Computed values

tin selenide SnSe₂ (R3̄m), nanosheet, 1 layer | rVV10 | EA: 5.5 eV; vs observed: SnSe2 (P-3m1): electron affinity = 5.18 eV (n-type)